Within r2SCAN+rVV10, C12H10MnN2O6 (C2/c) is found to have a ∂E_g/∂p of -78.5 meV/GPa, a calculated slope of E_g versus the natural logarithm of volume of 1.59 eV, a calculated slope of the minimum direct gap vs. ln(V/V_0) of 1.59 eV, a d ln μ/d ln V of the magnetic moment μ of 0.01 and a bulk modulus B of 20.3 GPa. Ag2Te2O5 (Ima2) was studied in r2SCAN+rVV10, where its energy separation between the two highest valence bands equals 0.29 eV. La5Sn3Se (P63/mcm) was studied in r²SCAN, where its resistivity–mean free path product along the worst axis equals 88.5 ×10⁻¹⁶ Ω m² and its current spin polarization equals 84 %. The 119Sn Mössbauer spectrum of CaSn5 (P6/mmm) was studied in r²SCAN, where its average isomer shift relative to CaSnO3 or SnO2 equals 2.60 mm/s.